With PBEsol, we obtain for tetragonal ZrO2:Sc,Mo (P42/nmc, 12.5% Sc and 6.25% Mo relative to all cations) (zero pressure, one Zr26Sc4Mo2O64 SQS) (remark: the same calculation in r2SCAN+rVV10 missed its lab check) an energy relative to the polar o-phase (Pca2_1) of -4.3 meV per formula unit. With r²SCAN on HSE06 geometries, we obtain for Li on Ga's site next to interstitial Li in wurtzite GaN in P63mc (charge +1, spin 1, about Cs symmetry, nucleus: Li with 4 N at 1.96 to 2.15 Å, 1 Li at 2.09 Å and 3 Ga at 2.48 to 2.51 Å, part of the defect, 2.0 Å from the atom with the most spin) an isotropic hyperfine constant a(⁷Li) of 2.87 MHz, a ⁷Li dipolar hyperfine coupling T (A∥ = a_iso + 2T) of 1.75 MHz, a CQ(⁷Li) of 0.21 MHz and an integrated spin magnetization in the atom's Voronoi volume of 0.031 electrons. With transition-state theory on HSE06-D3(BJ)//r²SCAN+rVV10, we obtain for the etch step (*O)3SiCl + HF(g) + HF(g) → (*O)2SiClF + *OH + HF(g) (HF breaking the Si-O back bond, with a second HF as the proton's relay) on α-cristobalite SiO2(101) surface with a coverage of 4.9 Cl/nm² (1.63 nm² surface cell) (remark: r2SCAN+rVV10 missed its lab check on barriers; the products lie above the transition state) a log10(k/s⁻¹) for barrier crossing from the adsorbed state at 25 °C of -6.0, a log10(k/s⁻¹) for barrier crossing from the adsorbed state at 250 °C of 1.5 and a log10(k/s⁻¹) for barrier crossing from the adsorbed state at 600 °C of 5.5. With ωB97M-V/SMD//B3LYP-D4 with no outer waters, we obtain for the aqueous conversion of [Ba(NO3)(H2O)8]⁺ (capped square antiprismatic, singlet, ligand bound by 1 O) to [Ba(NO3)(H2O)6]⁺ (dodecahedral, singlet, ligand bound by 2 O) (balanced by liquid water; ligand, in any protonation state: nitrate) (remark: not checked against measurements) a ΔG⦵ at 25 °C of -9.9 kJ mol⁻¹. Calculations on a Si atom (in C3H9Si; bonded to 3 C, and to O of the surface) of the adsorbed product of the step SiMe3(NMe2) → SiMe3* + NMe2* on W(110) surface with a 1/2 ML (2×1) oxygen overlayer in threefold sites (surface coverage 0.88 nm⁻²) with PBEsol ΔSCF on r²SCAN+rVV10 geometries (remark: its lab check passed, but had no case like this; the product may have lower forms) yield an EB(Si 2p3/2) (EF = 0, calibrated to one experimental line) of 101.12 eV. With r²SCAN on r²SCAN+rVV10 geometries, we obtain for a surface Zr atom (bonded to 6 O, and to As of the adsorbate; 1.1 Å below the adsorbate-free surface's top heavy atom) beside intact adsorbed AsH3 on clean monoclinic ZrO2(-111) slab (surface coverage 0.75 nm⁻²) a net Bader charge of the zirconium atom in the ground state of 2.61 e and a final-state Bader charge of Zr, including the core-hole charge of 2.63 e. With harmonic transition-state theory on r²SCAN+rVV10//rev-vdW-DF2, we obtain for the reaction N2H4* → 2 NH2* on Ir(111) precovered with 2.5 Me-amd per nm² (1.61 nm² cell, Me-amd: N,N'-dimethylacetamidinate) (remark: the same calculation in rev-vdW-DF2 missed its lab check on clean surfaces' barriers) a log10(k1/s⁻¹), forward step, T = 200 °C of 9.0, a log10(k1/s⁻¹), forward step, T = 300 °C of 9.6, a log10(k1/s⁻¹), forward step, T = 400 °C of 10.0 and a log10(k_rev/s⁻¹) at 300 °C, per site at unit coverages of 0.3. Calculations on C_O + H near the interface of amorphous Al2O3 on amorphous InGaZnO4 (6.9 Å deep in a-InGaZnO4, measured from interface 1) with HSE06 (remark: one site in one model; its depth differs with its charge; this method missed its lab check) yield an isotropic C-13 HFC of the atom with the most spin, q = +4 of 105.3 MHz. With r2SCAN, we obtain for an ordered alloy with Se on 1 of 16 Cu sites in Cu in Fm-3m (charge-neutral Cu15Se supercell (Im-3m) under uniaxial tensile stress along [110]) (remark: not checked against measurements; earlier instabilities weren't tested) an ideal tensile strength (first maximum of the true stress) of 4.30 GPa, a nominal tensile strain at the stress maximum of 8.2 % and a change in ideal tensile strength relative to the pure host of -20.9 %. Calculations on the gas-phase dissociative electron attachment e⁻ + GeMe2(CF3) → GeMe(CF3) + CH3⁻ with CCSD(T)//ωB97X-D3(BJ) (remark: not checked against measurements) yield a thermochemical threshold Eth(0 K) of 2.00 eV. With DD-PBE0 on HSE06 geometries, we obtain for N on O's site next to Sn on Ga's site in beta-Ga2O3 in C2/m (charge +1, spin 1/2, on the Ga site with 6 O at a mean 2.00 Å and the O site with 3 Ga at a mean 1.87 Å, about Cs symmetry, nucleus: Sn with 5 O at 2.03 to 2.11 Å and 1 N at 2.05 Å, part of the defect, 2.05 Å from the atom with the most spin) an integrated spin magnetization in the atom's Voronoi volume of -0.003 electrons. Calculations on the band of the rock of CH3 bonded to two Zn (mixed with the motion of the slab's own bonds; the lower in wavenumber of 2 such; one mode per cell) at the reacting site after the step AlMe2* → AlMe* + Me* (earlier: AlMe3 monomer dissociates at its bond to Me) on amorphous InGaZnO4 with no adsorbates (cell area 1.2 nm²) with rev-vdW-DF2 (remark: such values missed their lab check in r2SCAN+rVV10; one small patch, and a learned potential made the glass; the product may have lower forms) yield a harmonic normal-mode frequency of 592 cm^-1. Calculations on interstitial H near the interface of HfO2/SiO2 on Si(001) (1.3 Å into the amorphous HfO2 from interface 3, the second interface of SiO2 with HfO2, bonded to 1 O at charge +1, bonded to 2 Hf at charge -1, Fermi level at the VBM of Si, against H2 molecules) with r2SCAN (remark: one site in one model; includes a wider rearrangement of the stack; not converged with the cell's size; not checked against measurements) yield a formation energy of the defect with charge q = -1 of 0.27 eV. Calculations on Ti in place of Si at the Σ = 5 (210) symmetric tilt grain boundary (tilt axis [001]) in fluorite NiSi2 (area per solute atom of 1.30 nm²) with RPBE (remark: not checked against measurements; the fracture surfaces are metastable; the cut leaves faces that lie above the crystal's plain ones) yield a solute-induced change in the work of separation per solute atom in the Rice-Wang model, lowest-energy site on either fracture surface (negative = embrittling) of 0.20 eV. Calculations on Hf0.5Zr0.5O2 (polar orthorhombic, No. 29) doped with Ga and P on 3.12% and 3.12% of the cation sites respectively (zero pressure, one Hf15Zr15GaPO64 SQS) with r²SCAN+rVV10 (remark: not checked against measurements) yield a mean optical dielectric constant of 4.80. Calculations on an unsupported (0001)-oriented slab of 4 cation layers from the P-3m1 hexagonal polymorph of La2O3 (1 O removed per face with 2 F added for each, per 53 Å² cell, 2×2 periodicity, orientation indexed to a = 3.9 Å, b = 3.9 Å, c = 6.1 Å) with HSE06 on r²SCAN+rVV10 geometries (remark: not checked against measurements; it may have no barrier to the lower form; only metastable) yield a surface energy (mean of both faces, relative to the crystal and free HF and H2O at 0 K) of 0.1 J m⁻², an energy relative to the bulk hexagonal (P-3m1) phase and free HF and H2O at 0 K of 24.5 meV per cation, a reaction energy relative to the bare film per O replaced by 2 F, consuming HF and releasing H2O (negative if favorable) of -2.221 eV, an abs(E_vac(top face) − E_vac(bottom face)) of 0.07 eV and an ionisation energy change ΔIE from the bare film (bulk band-edge reference, two-face average) of 0.06 eV. Calculations on the reaction B-N-H* + AlMe3 → B-N-AlMe2* + CH4 (next cycle's ligand exchange; following N-H* + BCl3 → N-BCl2* + HCl and then N-BCl2* + NH3 → N-BCl(NH2)* + HCl and then N-BCl(NH2)* + NH3 → N-B(NH2)2* + HCl; the grafted B is bonded to one NH of the surface) on β-Si3N4(0001) terminated with 6.0 NH2 and 6.0 NH groups per nm² (1.50 nm² supercell) with r²SCAN+rVV10 yield a slab HOMO energy vs. vacuum before reaction of -4.30 eV, an E_LUMO − E_vac of the slab before reaction of -0.56 eV and a change in the supercell dipole moment along the outward surface normal from the pre-reaction surface to the TS of -0.29 e Å. With rev-vdW-DF2, we obtain for NH3 adsorbed on a Ru(10-15) slab already carrying 2.4 Me-amd per nm² (1.69 nm² cell, Me-amd: N,N'-dimethylacetamidinate) a net Bader charge of the adsorbate of 0.10 e, a ΔΦ_ads of -0.12 eV and a maximum harmonic vibrational wavenumber of the adsorbate of 3414 cm^-1. Calculations on a single W atom adsorbed on a pseudomorphic Ir bilayer on Rh(111) with transition-state theory on PBEsol (remark: not checked against measurements; the added element's arrangement is assumed) yield a rate constant k_hop(25 °C) per path, easiest direction of 39 s⁻¹, a rate constant k_hop(100 °C) per path, easiest direction of 5900 s⁻¹, a rate constant k_hop(250 °C) per path, easiest direction of 1.8e+06 s⁻¹ and a rate constant k_hop(400 °C) per path, easiest direction of 4.4e+07 s⁻¹. With r2SCAN, we obtain for an O atom (bonded to 2 Ga and 1 Zn at 1.82 to 1.93 Å) in a-GaZnO (Ga:Zn = 1:2) (quenched sample no. 6, free of defects) (remark: such values missed their lab check; a learned potential made the glass) a C_Q(¹⁷O) of 5.24 MHz and an asymmetry ηQ of the quadrupole coupling tensor of 0.38. With r²SCAN+rVV10, we obtain for a surface Ge atom (bonded to 2 Ge and Si, and to O and Ru of the adsorbate; 2.7 Å below the adsorbate-free surface's top heavy atom) beside reacted RuO4 (split into ORu (on Ge and Si), 2 × O (on Ge and Si) and O (on Si)) on bare Si0.5Ge0.5(100), with buckled dimers (p(2×2)) (coverage 0.82 per nm²) (remark: one random arrangement of the alloy; other products may be lower) a shortest Ge–Ge bond of 2.48 Å, a maximum bond distance r_max(Ge–Ge) of 2.66 Å, a bond length d(Ge-Si) of 2.66 Å, a substrate–adsorbate bond distance d(Ge–O) of 1.85 Å and a substrate–adsorbate bond distance d(Ge–Ru) of 2.51 Å. Calculations on the complex formed by a Nb dopant on a Hf site and a F dopant on an O site in monoclinic HfO2 (charge 0, spin 1, on the O site with 3 Hf at a mean 2.08 Å, about C1 symmetry, nucleus: O with 3 Hf at 2.12 to 2.22 Å and 1 Nb at 2.17 Å, 2.17 Å from the atom with the most spin) with HSE06 yield a PAW-sphere p spin population of the atom of 0.009 electrons. With r²SCAN+rVV10, we obtain for the tetragonal (P42/nmc) phase of HfO2 doped with Na on 6.25% of cation sites, with 4.69% of the O sites vacant for charge compensation (zero pressure, one Hf30Na2O61 SQS) (remark: the tetragonal cell is distorted, and is tetragonal only on average) an average effective coordination number of Na of 6.3, an average bond distance of Na to its bonded neighbors of 2.408 Å, an average effective coordination number of Hf of 6.6, an average bond distance of Hf to its bonded neighbors of 2.128 Å, an average effective coordination number of O of 3.4 and an average bond distance of O to its bonded neighbors of 2.137 Å. With r2SCAN, we obtain for Te on P's site next to a vacancy of P in zinc-blende GaP in F-43m (charge +2, atom: Te with 4 Ga at 2.63 to 2.82 Å, part of the defect) a net Bader charge on Te in the ground state of -0.47 e. Calculations on a Si vacancy near the interface of ZrO2/SiO2 on Si(001) (1.7 Å into the Si from interface 1, the upper (001) face of Si against SiO2, at a site bonded to 4 Si) with HSE06 (remark: one site in one model; a nearby site is lower; a lower state of another sort isn't counted; the defect moves or rebonds away from this site; includes a wider rearrangement of the stack; this method missed its lab check) yield a Fermi energy relative to the Si VBM at which charge states +1 and 0 are equally stable of 0.37 eV, a (+1/0) charge transition level below the CBM of Si of 0.75 eV, a (+1/0) charge transition level above the VBM of amorphous SiO2 of 4.34 eV, a separation between the amorphous SiO2 conduction-band edge and the +1/0 trap level, EC − Et of 3.13 eV, a (+1/0) charge transition level above the VBM of amorphous ZrO2 of 3.47 eV and a separation between the amorphous ZrO2 conduction-band edge and the +1/0 trap level, EC − Et of 1.60 eV. With r²SCAN with HSE06 band edges, we obtain for an Au interstitial defect in B20 RuSi (dopant-favourable growth limit, μ_Au − μ_Au(elemental) = 0 eV) (remark: an unsure finite-size correction; a lower state may be missing; the defect may not keep this charge in a larger cell; not checked against measurements) a formation energy at the VBM for charge state +2 of 6.47 eV. Calculations on the ligand transfer F* + SiHCl(CH3)2 → Cl* + SiHF(CH3)2, which hands Cl to a top Hf atom (originally bonded to 6 F) on amorphous-state HfOF2 (1.39 nm² surface cell) with ωB97M-V//r²SCAN+rVV10 (remark: not checked against measurements; one site of one small amorphous model) yield a ΔE of the deepest bound state found vs. the separated reactants of -1.43 eV and a reaction energy from the most strongly bound state found to the separated products of 1.30 eV. Calculations on a Co dopant on an Al site in Mo3Al intermetallic in Pm-3n with optB86b-vdW on r²SCAN geometries (remark: not checked against measurements) yield a solution energy of Co relative to bulk Co and bulk Al of 1.43 eV. Calculations on CH3(ads) → CH2(ads) + H(ads) on Al/Cu-terminated θ-CuAl2(101) with RPBE//rev-vdW-DF2 (remark: not checked against measurements) yield a ΔEr (each adsorbed species calculated separately) of 0.72 eV. With r²SCAN+rVV10, we obtain for Nb/Nb(110), single adatom at a close-packed step (remark: the slab's magnetism may be an artefact) an adatom energy at the step bottom relative to the terrace of -1.227 eV. Calculations on molybdenum phosphide (MoP) in P-6m2 (WC-type phase, under pure shear stress on (0001) along [1-100]) with PBEsol (remark: the same calculation in r2SCAN missed its lab check) yield a theoretical shear strength at the first true-stress peak of 23.0 GPa. Calculations on the reaction Ni(iPr-amd)2* → Ni(iPr-amd)* + iPr-amd* on Ni/Si-terminated NiSi(111) precovered with 2.6 Si per nm² (1.54 nm² cell, iPr-amd: N,N'-diisopropylacetamidinate) with r²SCAN+rVV10//rev-vdW-DF2 (remark: the same calculation in rev-vdW-DF2 missed its lab check on clean surfaces' barriers; the path may rise further; only an estimate, as no saddle converged) yield an apparent activation barrier, referenced to the gas-phase reactant of -2.02 eV.